Simulation summary

polar o-HfO₂ with 12.5% of the cations replaced by Y and 3.12% of the O sites left vacant as compensation, ε_biax = -2%, (111) film, one Hf₂₈Y₄O₆₂ SQS, monodomain, axes: 1 long, 3 along P (P = 0 in fluorite) by DFT-PBEsol (remark: not checked against measurements) → 33 component of the piezoelectric stress tensor e -1.01 C/m2, 31 component of the piezoelectric stress tensor e -0.33 C/m2, 32 component of the piezoelectric stress tensor e -0.98 C/m2, 15 component of the piezoelectric stress tensor e 0.16 C/m2, 24 component of the piezoelectric stress tensor e 0.70 C/m2
clean (100)-oriented TiN surface, surface Ti atom (bonded to 5 N, and to N of the adsorbate; 0.1 Å below the adsorbate-free surface's top heavy atom; one of 2 alike) beside the adsorbed product of the step Zr(NEtMe)4 → Zr(NEtMe)3* + NEtMe*, surface coverage 0.86 nm⁻² by RPBE ΔSCF on r2SCAN+rVV10 geometries (remark: its lab check passed, but had no case like this; the product may have lower forms) → titanium 2p3/2 core-electron binding energy shift (ΔCEBE) from the same level in the substrate -0.07 eV
an O vacancy in amorphous In-Si-Zn oxide (In:Si:Zn = 3:1:2), mean over sites by DD-PBE0 (remark: a learned potential made the glass; not checked against measurements) → lowest one-hop vacancy diffusion barrier, q = +2 0.76 eV
clean (111) surface of copper, surface Cu atom (bonded to 9 Cu, and to Zn of the adsorbate; 0.1 Å above the adsorbate-free surface's top heavy atom; one of 2 alike) beside intact adsorbed ZnEt2, surface coverage 0.67 nm⁻² by r2SCAN on r2SCAN+rVV10 geometries (remark: at best metastable, as a reacted form is lower) → net Bader charge of the copper atom in the ground state 0.02 e, final-state partial charge on Cu from Bader analysis, including the charge of the core hole 0.52 e
4H-silicon carbide (No. 186), Ptᵢ, spin-1/2 defect in the -1 charge state, near-C1 symmetry, 4H host by r2SCAN on HSE06 geometries → total spin population on the C atoms 0.39 electrons, total spin population on the Pt atoms 0.00 electrons, total spin population on the Si atoms 0.61 electrons
unfunctionalized RuAl(110), ordered monolayer of the alkyne C20H38 (R-C≡CH → RCC* + ½ H2, R = octadecyl), packing density 3.99 molecules/nm², 1 per supercell by optB88-vdW on rev-vdW-DF2 geometries (remark: not checked against measurements; r2SCAN+rVV10's magnetism here may be an artefact; noisy by about 0.05 eV) → surface work function prior to functionalisation 4.92 eV
H/Si₀.₅Ge₀.₅(100)-(2×1) at a coverage of one H on each dimer atom, etch step (*Ge)GeH3 → *GeH + GeH2(g) (GeH2 leaving; once the site has reacted with 2 H2), supercell cross-section 1.22 nm² by r2SCAN+rVV10 (remark: this method missed its lab check on barriers; a lower path may exist; one random arrangement of the alloy; the products lie above the transition state; the saddle covers only part of the step) → Ea 1.42 eV, overall Ea (max. rise from any state to a later one, incl. desorption) 2.20 eV
Si(001)-2×1, clean, simulated with four surface dimers per cell, neutral S atom on Si's site, periodic surface cell, 1.18 nm² by HSE06-D3(BJ)//r2SCAN+rVV10 (remark: r2SCAN+rVV10 missed its lab check; includes a rearrangement of the surface; its electronic state is in doubt) → layer-9-to-layer-4 segregation energy, inter-row position, negative values favour segregation -0.38 eV, ΔE(9→4) under a dimer row, negative when favorable -1.63 eV
amorphous gallium zinc oxide with an atomic Ga:Zn ratio of 2:1, O atom (bonded to 1 Ga and 3 Zn at 1.92 to 2.16 Å), pristine, quenched model 4 by DFT (r2SCAN) (remark: such values missed their lab check; a learned potential made the glass; the sign means little, as η is near 1) → ¹⁷O QCC (C_Q) -1.49 MHz, ηQ 1
polar orthorhombic (Pca21) Hf0.25Zr0.75O2 with Ti on 6.25% of the cation sites, stress-free, one quasi-random Zr23Hf7Ti2O64 cell by r2SCAN+rVV10 → effective coordination number of titanium 5.8, average bond length of Ti 2.010 Å, effective coordination number of zirconium 6.7, average bond length of Zr 2.143 Å, effective coordination number of hafnium 6.8, average bond length of Hf 2.130 Å
gas-phase ion-pair formation e⁻ + Cu(thd)2 → Cu(thd)⁺ + thd⁻ + e⁻, thd: 2,2,6,6-tetramethyl-3,5-heptanedionato by PBE0-D3(BJ)//ωB97X-D3(BJ) (remark: not checked against measurements) → 0 K thermochemical threshold energy 7.82 eV
zinc blende gallium(III) arsenide, nearest-neighbor V(Ga)–B(Ga) pair, charge -2, spin 1/2, about Cs symmetry, nucleus: Ga with 4 As at 2.45 to 2.49 Å, 5.76 Å from the atom with the most spin by hybrid DFT (HSE06) (remark: the isotropic part lacks core polarization) → smallest-magnitude principal value of the ⁶⁹Ga hyperfine tensor 29.6 MHz, intermediate-magnitude principal value of the ⁶⁹Ga hyperfine tensor 30.1 MHz, largest-magnitude principal value of the ⁶⁹Ga hyperfine tensor 47.3 MHz
Ta₄N₅ (No. 87) by PBEsol on rescaled r2SCAN geometries → E_form -1.26 eV/atom
tetragonal magnesium fluoride, vanadium incorporated on the Mg sublattice, chemical potentials referenced to the elemental phases by r2SCAN with HSE06 band edges (remark: not checked against measurements) → defect formation energy E^f for a mid-gap Fermi level 2.06 eV, lowest-formation-energy charge state at midgap 1 e
amorphous indium gallium oxide with an atomic In:Ga ratio of 1:2, O atom (bonded to 1 In and 2 Ga; 2.38 Å from the defect) at interstitial H (charge +1; as a hydroxyl; nearest metals Ga at 2.3 Å, Ga at 2.4 Å, In at 2.8 Å, Ga at 3.0 Å and Ga at 3.0 Å) by HSE06 on r2SCAN geometries (remark: such values missed their lab check; a learned potential made the glass) → ¹⁷O QCC (C_Q) 5.28 MHz
the transition state in the aqueous cleavage of the W-O bond of WO2(OH)-OWO2OH (a cluster model of WO3) by water, 2 further explicit waters, in pure water, hydrolysis; at this point: W-O breaks by ωB97M-V/SMD//B3LYP-D4 → W(central)–O(leaving) Wiberg index 0.05, central W atomic charge (IAO) 2.14 e, IAO partial charge of the leaving oxygen atom -0.72 e
ZnO(0001) (wurtzite, hydroxylated, 5.6 bridging OH/nm²), C atom (in C5H15N2Sn; bonded to 3 H and N; one of 4 alike) of the adsorbed product of the step O-H* + SnMe(NMe2)3 → O-SnMe(NMe2)2* + HNMe2, surface coverage 0.92 nm⁻² by HSE06 ΔSCF on r2SCAN+rVV10 geometries (remark: its lab check passed, but had no case like this; the slab has an unscreened polarization field; the slab's own field lowers the top's lines by roughly 0.2 eV against the substrate's; the product may have lower forms) → C 1s binding energy (referenced to the vacuum level of the adsorbate-free surface, calibrated to one measured line) 288.96 eV
aqueous cleavage of the Al-N bond of Al(OH)2(H2O)-NHAl(OH)2(H2O) (a cluster model of AlN) by NH2OH (by its O), 3 additional explicit H₂O, etchant at 1 mol L⁻¹, path starting with binding of the new group at the metal center by r2SCAN-D4/SMD//B3LYP-D4 (remark: this method missed its lab check; the change with temperature is unreliable; the metal has fewer neighbors than in many solids, so may react far more easily than its film; the metal may hold too few waters; ωB97M-V's barriers on metals are below measured ones; forms with a further bridge, which can be much lower, were left out) → log10 of the Eyring rate constant per bond (s⁻¹) at 80 °C and 1 M etchant 3.7
SiH₃N(CH₃)₂* splitting into N(CH₃)₂* and SiH₃* on the (112) facet of tetragonal MoSi₂, Si-terminated, with 2.4 (CH₃)₃CN per nm² preadsorbed, cell cross-section 1.65 nm^2 by RPBE//rev-vdW-DF2 (remark: DFT didn't follow the whole path; the reactant is unbound in this method, so this means little) → ETS − EIS, with the adsorbed reactant as initial state 2.23 eV
Ta(110) with 0.8 Cl per nm² on its terrace, etch step *TaCl + *Cl → TaCl2(g) (the Ta is an adatom, and takes Cl from the terrace), 1.23 nm² cell by transition-state theory on r2SCAN+rVV10 (remark: not checked against measurements; a higher saddle may lie on the way; the products lie above the transition state) → log10[k(25 °C)/s⁻¹] for crossing the barrier 7.2, log10[k(250 °C)/s⁻¹] for crossing the barrier 9.5, log10[k(600 °C)/s⁻¹] for crossing the barrier 10.7
quartz (silicon dioxide) (No. 154), nearest-neighbor Cuᵢ–Zr(Si) pair, charge 0, spin 1/2, about C1 symmetry, nucleus: O with 1 Si at 1.59 Å and 1 Zr at 1.94 Å, 4.05 Å from the atom with the most spin by PBEsol on HSE06 geometries (remark: this charge is never the stable one) → Fermi contact hyperfine coupling a_iso of ¹⁷O -13.8 MHz, ¹⁷O anisotropic hfi parameter (A∥ − a)/2 -0.76 MHz, ¹⁷O quadrupole coupling constant -2.47 MHz, N↑ − N↓ in the atom's Voronoi cell 0.008 electrons
AlHF₂(ads) on Pt(111) by r2SCAN+rVV10//rev-vdW-DF2 (remark: the same calculation in rev-vdW-DF2 missed its lab check) → adsorption energy E_ads (negative = bound) -1.26 eV, formation energy E_f with respect to solid aluminum and gaseous HF and H₂ -3.43 eV
amorphous mixed oxide of indium, gallium and zinc in the atomic proportions 3:2:1, O atom (bonded to 1 Ga and 2 Zn; 3.37 Å from the defect) at an O vacancy (charge +2; the missing O was bonded to 2 In, 1 Ga and 1 Zn; nearest metals In at 2.4 Å, In at 2.5 Å, Ga at 2.6 Å, Zn at 2.9 Å and Zn at 3.0 Å) by LAK on r2SCAN geometries (remark: such values missed their lab check; a learned potential made the glass) → ¹⁷O QCC (C_Q) 4.70 MHz
1L AgGaP₂Se₆ (CuInP₂S₆ prototype), optimized after seeding polar displacements by DFT (r2SCAN) (remark: not checked against measurements; it has no polar well) → a-axis lattice constant 6.402 Å, geometric thickness (between the outermost planes of atomic centers) 3.42 Å, electrostatic potential jump across the slab, top minus bottom vacuum -0.001 V